{"compound": "full-Heusler Fe2MnSi", "method": "DFT-r2SCAN", "calculated density [g cm⁻³]": 7.49, "decomposition energy (negative if stable) [meV atom⁻¹]": 84, "cohesive energy (E_coh) [eV per atom]": 4.49, "total density of states (TDOS) at EF [per eV per atom]": 0.58}
{"compound": "Ba2MnTcO6", "space_group": "P-3m1", "method": "r2SCAN+U", "calculated density [g cm⁻³]": 6.04}
{"compound": "YMoSbO6", "space_group": "P21", "method": "DFT-PBE", "calculated density [g cm⁻³]": 4.23, "decomposition energy (negative if stable) [meV atom⁻¹]": 66, "cohesive energy (E_coh) [eV per atom]": 5.82}
{"compound": "MoMnP", "space_group": "P-62m", "method": "DFT-r2SCAN", "calculated density [g cm⁻³]": 7.88, "cohesive energy (E_coh) [eV per atom]": 4.57, "total density of states (TDOS) at EF [per eV per atom]": 0.447}